formula & case & theory & length of the additional N-B bond between the two reactants [Å] & Mayer bond order (MBO) of the additional N–B bond linking the reactants & net Hirshfeld charge on the first reactant moiety [e] \\
\hline
product complex of the gas-phase ligand exchange Mo(N(CH3)2)4 + BH3 → MoH(N(CH3)2)3 + BH2N(CH3)2 & multiplicity = 1 & ωB97X-V & 1.58 & 0.75 & 0.38 \\